LDA predicts that MgSiAsP (space group P1) (P1 order with 58% unlike pairs) has an electron band mass of 0.34 m_0.
r2SCAN predicts that MgSn5O6 (space group P4mm) (+2% (001) biaxial strain) has an electron band mass of 0.37 m_0.
GAM predicts that CaLu2ZrO6 (space group R3) has an electron band mass of 0.60 m_0.
PBEsol gives ordered MgZr0.75Ti0.25O3 (space group P4/mmm) (at a pressure of 2 GPa) an electron band mass of 0.27 m_0.
HISS gives HgCoC4N4Se4 (space group I-4) an electron band mass of 4.34 m_0.
r²SCAN+D3(BJ)-ATM gives CBr3F3Ge (space group C2/m) (at the lattice parameters of CCl3F3Ge) an electron band mass of 1.43 m_0.
LDA+SOC gives YCdAsO (space group P4/nmm) an electron band mass of 0.13 m_0.
r2SCAN gives N-niobia ((001) in-plane biaxial strain of -3.6%, no out-of-plane cell relaxation) (remark: doubtful: the cell isn't fully relaxed) an electron band mass of 0.82 m_0. In the lab, Nb2O5 (α) shows an electron mass of 4 m_e (oxygen-deficient, n-type, Seebeck effect).
r2SCAN gives GaAl2N3 (space group Amm2) an electron band mass of 0.27 m_0.
PBEsol predicts that NaFeAlH6 (space group P312) (-0.75% (0001) biaxial strain) has an electron band mass of 1.06 m_0.
r2SCAN predicts that Mg6TiO8 (space group Fm-3m) (uniaxially strained by +2% along [001], zero transverse strain) (remark: doubtful) has an electron band mass of 3.15 m_0.
BEEF-vdW predicts that Mg2Zn2Se3Te (space group P3m1) has an electron band mass of 0.13 m_0.
rVV10 gives Pb4Cd2O4BrCl3 (space group P1) (-1.5% biaxial strain in the (010) plane) an electron band mass of 0.49 m_0.
r²SCAN+rVV10 predicts that YGaI2Cl2 (space group P-1) (-2% biaxial strain in the (001) plane) (remark: doubtful) has an electron band mass of 1.22 m_0.
HSE06 predicts that Ga6P4SbAs (space group C222) has an electron band mass of 0.14 m_0.
rev-vdW-DF2 gives selenium oxydifluoride (space group Pca21) (remark: doubtful) an electron band mass of 0.95 m_0.